Computed values

Ga2AlPAs2 [Imm2], neutral Ga-on-Al antisite, 30-atom cell / PBE0@PBE / computed widest gap near the Fermi level 2.657 eV / computed gap between filled and empty levels 2.657 eV
trigonal ordered WS$_{1.5}$Te$_{0.5}$ [P3m1], neutral Te antisite on the W site (next to 6 S), simulation box of 24 atoms / HSE06 / computed widest gap near the Fermi level 0.706 eV / computed gap between filled and empty levels 0.208 eV